formula  case  functional  remark  result
clean alpha-Al$_2$O$_3$ (1-102)  ordered monolayer of the thiol C6H6S (R-SH → RS* + H*, R = phenyl, H* on a surface anion), 4.11 molecules per nm², 2 per cell  r²SCAN+rVV10 on rev-vdW-DF2 geometries  not checked against measurements  average reaction energy per adsorbate (uncoated surface and gas as reference, negative = favourable) -1.71 eV
bare (111)-oriented rhodium surface  ordered monolayer of the phosphonic acid C10H6F17O3P (R-PO(OH)2 → RPO3* + H2, R = 1H,1H,2H,2H-perfluorodecyl), 3.22 molecules per nm², 2 per cell  r²SCAN+rVV10 on rev-vdW-DF2 geometries  not checked against measurements  average reaction energy per adsorbate (uncoated surface and gas as reference, negative = favourable) -1.89 eV; φ (uncoated substrate) 5.24 eV
bare tetragonal SrTiO3(001), TiO2-ended  ordered monolayer of the amine C6H7N (R-NH2 → RNH2*, R = phenyl), 2.2 molecules per nm², 2 per cell  rev-vdW-DF2  not checked against measurements  average reaction energy per adsorbate (uncoated surface and gas as reference, negative = favourable) -1.34 eV; reaction energy per unit area relative to the uncoated surface and gas-phase molecules (negative = favorable) -2.9 eV/nm²
bare (001) surface of the monoclinic polymorph of ZrO$_2$  ordered monolayer of the amine C10H6F17N (R-NH2 → RNH2*, R = 1H,1H,2H,2H-perfluorodecyl), 1.86 molecules per nm², 1 per cell  r²SCAN+rVV10 on rev-vdW-DF2 geometries  not checked against measurements; the surface may rebuild to a lower form  average reaction energy per adsorbate (uncoated surface and gas as reference, negative = favourable) -2.29 eV
bare RuAl(110)  ordered monolayer of the alcohol C18H38O (R-OH → RO* + ½ H2, R = octadecyl), 5.32 molecules per nm², 2 per cell  rev-vdW-DF2  not checked against measurements; r2SCAN+rVV10's magnetism here may be an artefact  average reaction energy per adsorbate (uncoated surface and gas as reference, negative = favourable) -2.49 eV; reaction energy per unit area relative to the uncoated surface and gas-phase molecules (negative = favorable) -13.2 eV/nm²; φ (uncoated substrate) 4.96 eV
clean rutile GeO$_2$ (110) surface  ordered monolayer of the sulfonic acid C12H26O3S (R-SO3H → RSO3* + H*, R = dodecyl, H* on a surface anion), 3.74 molecules per nm², 2 per cell  BEEF-vdW on rev-vdW-DF2 geometries  not checked against measurements; sensitive to the slab's thickness  average reaction energy per adsorbate (uncoated surface and gas as reference, negative = favourable) -2.17 eV
α-quartz SiO$_2$(0001) with a surface concentration of geminal silanols of 9.7 × 10¹⁴ cm⁻²  ordered monolayer of the aminosilane C10H16F9NSi (O-H* + R-SiMe2(NMe2) → O-SiMe2R* + HNMe2, R = 1H,1H,2H,2H-perfluorohexyl), 3.25 molecules per nm², 2 per cell  r²SCAN+rVV10 on rev-vdW-DF2 geometries  not checked against measurements  average reaction energy per adsorbate (uncoated surface and gas as reference, negative = favourable) -0.51 eV
clean AlN(10-10) surface  ordered monolayer of the phosphonic acid C4H11O3P (R-PO(OH)2 → RPO3H* + H*, R = butyl, H* on a surface anion), 4.32 molecules per nm², 2 per cell  optB88-vdW on rev-vdW-DF2 geometries  not checked against measurements; protons moved, so the layer isn't quite the equation's product; the molecules pull a cation off the surface, and may etch it  average reaction energy per adsorbate (uncoated surface and gas as reference, negative = favourable) -6.20 eV